DFT results

formula  space group  system  method  remark  result
AlGaIn₂O₆  P6̄m2, hexagonal  mercury dopant on an aluminum site (Hg_Al), substituted fraction x = 1/4  DFT (LDA)  -  calculated electronic gap between occupied and empty levels 0.000 eV
chalcopyrite GaAgSe₂  I4̄2d, tetragonal  lead dopant on a gallium site (Pb_Ga), dopant: Pb, 12.5%  DFT-PBE  -  calculated electronic gap between occupied and empty levels 0.000 eV
CuLi₂O₂  Immm, orthorhombic  neutral lithium self-interstitial (Liᵢ), 25-site supercell  DFT-HSE06  -  calculated electronic gap between occupied and empty levels 0.000 eV; total spin moment ms of the cell 4 Bohr magnetons; max. atomic spin moment ms 0.611 Bohr magnetons
GaInSe₂  Pm, monoclinic  zinc dopant on a gallium site (Zn_Ga) (site 3 of 4), substituted fraction x = 1/8  DFT (LDA)  -  calculated electronic gap between occupied and empty levels 0.000 eV
In₅PAs₄  Cm, monoclinic  zinc dopant on an indium site (Zn_In) (site 1 of 5), dopant: Zn, 10%  WC  -  calculated electronic gap between occupied and empty levels 0.000 eV
chalcopyrite BeSiAs₂  I4̄2d, tetragonal  selenium dopant on an arsenic site (Se_As), substituted fraction x = 1/16  DFT-HSE06  -  calculated electronic gap between occupied and empty levels 0.000 eV
Sn₂Ge₃Si₃  Cm, monoclinic  gallium dopant on a tin site (Ga_Sn) (next to 2 Ge and 2 Si), dopant: Ga, 12.5%  DFT-PBE  -  calculated electronic gap between occupied and empty levels 0.000 eV
Al₃NPAs  P3m1, trigonal  tellurium dopant on a phosphorus site (Te_P), substituted fraction x = 1/4  DFT (LDA)  -  calculated electronic gap between occupied and empty levels 0.000 eV
Si₃Ge₂Sn  P3m1, trigonal  neutral interstitial hydrogen (Hᵢ), 24-site supercell  DFT-r2SCAN  -  calculated electronic gap between occupied and empty levels 0.000 eV
GaAl₅NP₂As₃  Cm, monoclinic  tin dopant on a phosphorus site (Sn_P) (site 2 of 2), substituted fraction x = 1/6  PBE+D3(BJ)  -  calculated electronic gap between occupied and empty levels 0.000 eV
Zn₂CdO₃  Imm2, orthorhombic  copper dopant on a zinc site (Cu_Zn), substituted fraction x = 1/10  DFT-PBEsol  -  calculated electronic gap between occupied and empty levels 0.000 eV
ZnHgSSe  Pmm2, orthorhombic  -  DFT-PBEsol  -  calculated electronic gap between occupied and empty levels 0.075 eV
ZnCu₂O₄  Fddd, orthorhombic  neutral copper on the zinc site (Cu_Zn), 28-site supercell  DFT-PBE  -  calculated electronic gap between occupied and empty levels 0.112 eV
Mo4S2SeTe5  Pm  neutral Te vacancy (site 5 of 5), 24-atom cell  rev-vdW-DF2  -  calculated electronic gap between occupied and empty levels 0.049 eV
CdPSe₃  R3̄, rhombohedral  sulfur dopant on a phosphorus site (S_P), dopant: S, 12.5%  DFT-HSE06  -  calculated electronic gap between occupied and empty levels 0.906 eV; total spin moment ms of the cell 1 Bohr magnetons; max. atomic spin moment ms 0.166 Bohr magnetons
sulphotsumoite (Bi₃Te₂S)  -  -  DFT-HSE06  doubtful: the step to a band edge, which was taken from another method's bands, may not hold here  calculated electronic gap between occupied and empty levels 0.082 eV
Ga₂In₃As₅  Cm, monoclinic  neutral arsenic vacancy defect (Vac_As) (next to 3 Ga and 1 In), 30-site supercell  DFT-PBEsol  doubtful: the moment doesn't fit the electron count, so bands are partly filled on this k-mesh  calculated electronic gap between occupied and empty levels 0.000 eV
TiSn2SSe5  P3m1  Cl substituting for Se (site 5 of 5), 1 in 20  WC  -  calculated electronic gap between occupied and empty levels 0.000 eV
ZnHg₂S₃  P3m1, trigonal  neutral mercury self-interstitial (Hgᵢ), 24-site supercell  DFT-PBE  -  calculated electronic gap between occupied and empty levels 0.170 eV; calculated largest eigenvalue gap in the neighborhood of the Fermi level 0.293 eV
Hf₂ZrBa₃O₉  P4/mmm, tetragonal  iron dopant on a hafnium site (Fe_Hf), substituted fraction x = 1/4  HSE03  -  calculated electronic gap between occupied and empty levels 0.802 eV; total spin moment ms of the cell 4 Bohr magnetons; max. atomic spin moment ms 3.332 Bohr magnetons
ZrSe2  P-3m1  Sb substituting for Se, under +0.75% of biaxial strain in the (0001) plane, 1 in 18  DFT-PBE  -  calculated electronic gap between occupied and empty levels 0.000 eV
Mo₄S₅Te₃  P3m1, trigonal  neutral tellurium vacancy defect (Vac_Te) (site 1 of 3), 36-site supercell  DFT-r2SCAN  -  calculated electronic gap between occupied and empty levels 0.000 eV
Ga₄TeSe₃  P3m1, trigonal  chlorine dopant on a selenium site (Cl_Se) (site 2 of 3), dopant: Cl, 16.7%  r2SCAN+D3(BJ)-ATM  -  calculated electronic gap between occupied and empty levels 0.000 eV
Sb2SeTe2  C2/m  Cl substituting for Te (6-fold site), 1 in 12  PBE+D3  -  calculated electronic gap between occupied and empty levels 0.000 eV